{"compound": "α-cristobalite SiO2 (101) with silanol number αOH = 4.9 nm⁻² (single silanols)", "system": "O atom (in Cl3GeH2HfO3; bonded to Ge and Hf) of the adsorbed product of the step Ge-O-H* + HfCl4 → Ge-O-HfCl3* + HCl (earlier: GeCl4 binds at O-H and loses Cl as HCl, then H2O replaces the grafted group's Cl with OH, releasing HCl (three times)), adsorbed at a surface density of 0.61 × 10¹⁴ per cm²", "method": "PBEsol ΔSCF on r2SCAN+rVV10 geometries", "remark": "not checked against measurements; the product may have lower forms", "O 1s chemical shift referenced to the oxygen atom bonded to 2 H in the free H2O molecule [eV]": -2.85}
{"compound": "hexagonal La2O3", "system": "point defect Zn_La, M_tot = 0 μ_B at q = -1, M_tot = 1 μ_B at q = -2", "method": "HSE", "remark": "one charge is never the lowest (negative U); one vibration describes it poorly; from an extrapolated curve; such values missed their lab check", "Huang–Rhys S of the final charge state -2 after a vertical transition at the geometry of charge state -1": 61}
{"compound": "free-standing (011) slab of polar orthorhombic (Pca21) HfO2 with 4 cation layers", "system": "polar axis [001], coverage of 3 H2O per 37 Å² on each face, with 1 H⁺ per 37 Å² shifted from the positive face to the negative face", "method": "LDA on r2SCAN+rVV10 geometries", "remark": "not checked against measurements", "surface energy per unit area (mean of both faces, relative to the crystal and free H2O at 0 K) [J/m²]": -0.52, "total energy referenced to the bulk monoclinic (P21/c) crystal and isolated H2O molecules at T = 0 K [meV per cation]": -255.4, "polymorph energy of the bulk from which the slab was cut, measured from the monoclinic (P21/c) bulk [meV per cation]": 48.6, "reaction energy per cell of the bare film taking up H2O (negative when exothermic) [eV]": -11.693}
{"compound": "ZnO (space group P63mc) doped with 1.2×10²¹ cm⁻³ Nb (2.78% of the Zn sublattice)", "system": "periodic array of neutral dopants, at the undoped r2SCAN lattice, site symmetry m, no spin-orbit coupling", "method": "r²SCAN", "remark": "not checked against measurements; another form is close in energy, and other methods may prefer it; dopant states pin the Fermi level, so the carrier count is an estimate", "electron–dopant scattering potential (rms matrix element × cell volume) for states 0.60 Å⁻¹ apart and 1.05 eV from the band edge [eV Å³]": 16}